Computed values

Formula, System, Theory, Remark, Result
the intermediate in the aqueous oxidation of the Si-Si bond of SiH2(OH)-SiH2F (a cluster model of silicon) by H2O2, "3 further explicit waters, etchant at 1 mol/L, multistep oxidation; at this point: with the bond whole", B3LYP-D4/C-PCM, -, silicon–silicon separation along the bond to the leaving group 2.353 Å
the gas-phase reaction Ru(tmm)(CO)2 + Si(OH)3(Si(OH)3) → Ru(Si(OH)3)2(tmm)(CO)2, "second reactant: a molecular model of an oxygen vacancy, which is an Si-Si bond; surface modeled: silica; tmm: trimethylenemethane", ωB97X-D3(BJ), -, length of the broken Si–Si bond at the product geometry 2.92 Å; Mayer bond order of the broken Si–Si bond in the product 0.20; Ru–Si internuclear separation for the product's new bond 2.41 Å; MBO of the newly formed Ru–Si bond in the product 0.73; Hirshfeld charge of the ruthenium atom in the product 0.26 e
the intermediate in the aqueous oxidation of the Si-Si bond of Si(SiH3)2(OH)-SiH3 (a cluster model of silicon) by HO2⁻, "no further explicit waters, etchant at 1 mol/L, multistep oxidation; at this point: adduct", B3LYP-D4/C-PCM, -, silicon–silicon separation along the bond to the leaving group 2.383 Å
encounter complex of Co(CO)₂(NO) and Si₂H₆ en route to the oxidative-addition product Co(SiH₃)₂(CO)₂(NO) in the gas phase, calculated as a singlet, ωB97X-D3(BJ), spin-contaminated, d(Si–Si) of the breaking bond 2.32 Å; breaking Si–Si bond order from Mayer analysis 0.93; Co–Si distance for the shorter bond formed in the reaction 2.53 Å; Mayer BO of the shorter Co-Si bond created by the reaction 0.39; r(Co–Si) for the longer of the bonds formed in the reaction 3.42 Å; Mayer BO of the longer Co-Si bond created by the reaction 0.05
third transition state in the aqueous cleavage of the Si-Si bond of SiH2(OH)-SiH2OH (a cluster model of silicon) by OH⁻, "3 further explicit waters, etchant at 1 mol/L, associative path; at this point: H transfer", B3LYP-D4/C-PCM, -, silicon–silicon separation along the bond to the leaving group 4.000 Å; magnitude of the imaginary wavenumber 1010 cm^-1
the second transition state in the aqueous cleavage of the Si-Si bond of SiH(NH2)2-SiH3 (a cluster model of silicon-rich nitride) by HF2⁻, "3 further explicit waters, etchant at 1 mol/L, associative path; at this point: Si-F forms", B3LYP-D4/C-PCM, -, silicon–silicon separation along the bond to the leaving group 2.359 Å; magnitude of the imaginary wavenumber 133 cm^-1; Si···F distance for the bond being formed 2.292 Å; angle between the incoming and leaving groups at the reaction center 74 degrees
first transition state in the aqueous cleavage of the Si-Si bond of Si(SiH3)(PH2)(OH)-SiH3 (a cluster model of silicon with phosphorus) by OH⁻, "3 further explicit waters, etchant at 1 mol/L, associative path; at this point: Si-O forms", B3LYP-D4/C-PCM, -, silicon–silicon separation along the bond to the leaving group 2.341 Å; magnitude of the imaginary wavenumber 102 cm^-1; Si···O distance for the bond being formed 2.438 Å; angle between the incoming and leaving groups at the reaction center 79 degrees
second transition state in the aqueous cleavage of the Si-Si bond of SiH2(OH)-SiH3 (a cluster model of silicon) by HF2⁻, "3 further explicit waters, etchant at 1 mol/L, associative path; at this point: Si-Si breaks", B3LYP-D4/C-PCM, -, silicon–silicon separation along the bond to the leaving group 3.048 Å; magnitude of the imaginary wavenumber 99 cm^-1
first intermediate in the aqueous cleavage of the Si-Si bond of Si(OH)F2-SiH3 (a cluster model of silicon) by HF, "3 further explicit waters, etchant at 1 mol/L, associative path; at this point: adduct", B3LYP-D4/C-PCM, -, silicon–silicon separation along the bond to the leaving group 2.346 Å
first transition state in the aqueous cleavage of the Si-Si bond of SiHF2-SiH3 (a cluster model of silicon) by water, "3 further explicit waters, in pure water, associative path; at this point: Si-O forms and 2 H transfers", B3LYP-D4/C-PCM, -, silicon–silicon separation along the bond to the leaving group 2.359 Å; magnitude of the imaginary wavenumber 498 cm^-1; Si···O distance for the bond being formed 1.819 Å; angle between the incoming and leaving groups at the reaction center 92 degrees
second intermediate in the aqueous cleavage of the Si-Si bond of Si(SiH3)2F-SiH3 (a cluster model of silicon) by F⁻, "3 further explicit waters, etchant at 1 mol/L, associative path; at this point: with the bond broken and a new group on the center", B3LYP-D4/C-PCM, -, silicon–silicon separation along the bond to the leaving group 3.346 Å
first transition state in the aqueous cleavage of the Si-Si bond of SiH(OH)-SiH2 in the ring SiH(OH)(SiH2)3 (a cluster model of amorphous silicon) by OH⁻, "3 further explicit waters, etchant at 1 mol/L, associative path; at this point: Si-O forms", B3LYP-D4/C-PCM, -, silicon–silicon separation along the bond to the leaving group 2.358 Å; magnitude of the imaginary wavenumber 109 cm^-1; Si···O distance for the bond being formed 2.357 Å; angle between the incoming and leaving groups at the reaction center 76 degrees